Crystal	Symmetry	Case	Theory	Result	experiment
cubic Laves phase NbCo2	-	+3% axial strain in the [111] direction	SevenNet-0 (machine-learned potential)	lowest zone-center optical phonon frequency (negative if imaginary) 43.21 cm⁻¹	-
Sr2Bi2O7	Imma	uniaxial [001] strain of -2.4%, laterally clamped	r²SCAN	lowest zone-center optical phonon frequency (negative if imaginary) 54.77 cm⁻¹	-
VWGe2Si2	P4mm	-	PBEsol	lowest zone-center optical phonon frequency (negative if imaginary) 146.5 cm⁻¹; ab-plane electron-phonon resistivity at 300 K 13.96 μΩ cm; c-axis electron-phonon resistivity at 300 K 46.80 μΩ cm; electron-phonon coupling parameter 0.178; conduction-electron mean free path at 300 K 11.28 nm	-
tetragonal BaO2	-	+0.75% axial strain in the [001] direction	r²SCAN	lowest zone-center optical phonon frequency (negative if imaginary) 166.2 cm⁻¹; average high-frequency dielectric constant 3.344; polarization-averaged long-wavelength refractive index 1.829; birefringence (ne − no) 0.057	unstrained BaO2 (I4/mmm): refractive index 1.775 (at 589 nm, middle principal value)